Compound	Space group	Functional	Bare Drude plasma energy [eV]	Lowest bare plasma energy over all polarisations [eV]	Energy of the lowest-lying plasmon [eV]	Negative of the ratio of the real to the imaginary part of the permittivity at 633 nm	Solar-weighted absorptance of an optically thick sample [%]	T_lum (film thickness 10 nm) [%]
orthorhombic Sn₆PtSr₂	No. 38	r²SCAN	4.43	1.62	12.49	0.15	39	30